First-principles data

Within HSE06-D3//r²SCAN+rVV10, O3 adsorbed on the clean m-HfO2(-111) surface (molecularly adsorbed at 0.76 per nm²) is found to have an adsorption energy (negative if bound) of -1.01 eV.

adsorbed CO2 on alpha-quartz SiO2(0001), 9.7 geminal SiOH/nm² (molecularly adsorbed at 0.70 per nm²) was studied in rev-vdW-DF2//r²SCAN+rVV10 (remark: the same calculation in r2SCAN+rVV10 missed its lab check), where its adsorption energy (negative if bound) equals -0.18 eV.